[DFT-LDA] monoclinic TiVO4 (space group P21/c): total magnetic moment per atom = 0.16 μ_B/atom
[r2SCAN meta-GGA] simple cubic Sn: density ρ = 6.886 g cm⁻³, mean NN distance = 3.059 Å, lattice parameter along the a axis = 3.059 Å, mean bond length between the Sn site and its 6 nearest neighbours = 3.059 Å; vs experiment: Sn (white tin, I41/amd): density = 7.29 g/cm³ (288 K)
[PBE+U] PbMn3SnO9 (space group Cc): formation energy from the elements = -1.51 eV per atom
[r²SCAN0] hexagonal CuF (space group P63mc): theoretical direct band gap = 3.233 eV